DFT results

DFT-r2SCAN predicts that Ca5Ir19P12 (P-62m) has an average Bader volume of Ca of 11.7 Å3, an average Bader volume of Ir of 17.4 Å3 and an average Bader volume of P of 12.9 Å3. r2SCAN+rVV10 gives CsH3PO3F (P2_1/c) an electric field gradient (EFG) V_zz at cesium nuclei of -4.86 ×10²¹ V/m², an EFG asymmetry (Cs) of 0.92, a Cs quadrupolar coupling constant C_Q (absolute value) of 0.403 MHz, a highest Cs NQR frequency of 0.078 MHz, an electric field gradient (EFG) V_zz at phosphorus nuclei of 3.54 ×10²¹ V/m² and an EFG asymmetry (P) of 0.17. DFT-r2SCAN gives AuTi2O (Cmcm) an electric field gradient (EFG) V_zz at oxygen nuclei of 1.05 ×10²¹ V/m², an EFG asymmetry (O) of 0.10, an O quadrupolar coupling constant C_Q (absolute value) of 0.648 MHz and a highest O NQR frequency of 0.194 MHz. r2SCAN+rVV10 predicts that Sr6Te3SeS2 (C2/m) has a ΔE_f of -2.21 eV atom⁻¹. DFT-r2SCAN predicts that Gd3NbO7 (Pc) has an average partial charge on gadolinium by Bader partitioning of 2.14 e, an average partial charge on niobium by Bader partitioning of 2.83 e and an average partial charge on oxygen by Bader partitioning of -1.32 e. r2SCAN+rVV10 gives Fr8Br4Cl3 (C2/m) a NN Fr–Cl separation of 3.56 Å and a NN Fr–Br separation of 3.62 Å. DFT-r2SCAN predicts that Sn3CuBa2 (Fmmm) has a shear elastic modulus of 28.5 GPa, an elastic modulus of 69.7 GPa, a Poisson's ratio of 0.22, a mass density of 5.86 g/cm³, a bulk modulus (K) of 40.0 GPa and a universal elastic anisotropy index of 0.27. DFT-r2SCAN gives Mg2NiGa (P63/mmc) a wavelength of the dip in reflectivity of 480 nm and a reflectance R(λ_dip) of 46 %. DFT-r2SCAN predicts that Fe3In2S2 (R-3m) has a Fe 3d partial density of states at the Fermi level per eV per Fe atom of 0.79, an In 5s partial density of states at the Fermi level per eV per In atom of 0.15, an In 5p partial density of states at the Fermi level per eV per In atom of 0.19 and a S 3p partial density of states at the Fermi level per eV per S atom of 0.27. DFT-HSE06 gives TiMn2CoO6 (R3) a maximum absolute local magnetic moment on Mn (atomic-sphere integration) of 4.10 Bohr magnetons and a maximum absolute local magnetic moment on Co (atomic-sphere integration) of 2.58 Bohr magnetons. DFT-r2SCAN gives Cs3NaZn2Sn2 (Pm) an average Bader volume of Cs of 43.0 Å3, an average Bader volume of Na of 15.2 Å3, an average Bader volume of Zn of 30.3 Å3 and an average Bader volume of Sn of 59.4 Å3. DFT-r2SCAN gives SnBiF5 (Cm) a density-of-states mass of conduction electrons of 1.4 m_0, a N_c at room temperature of 4.3e+19 per cm³, a gap to the next-higher conduction band of 0.18 eV, a m_h* of 2.7 m_0, a valence band DOS mass of 5.5 m_0 and a VB effective density of states at room temperature of 3.3e+20 per cm³.